First-principles data

According to HSE06 hybrid DFT, K3NaRu2O8 in C2/c has a calculated least direct gap of 2.59 eV.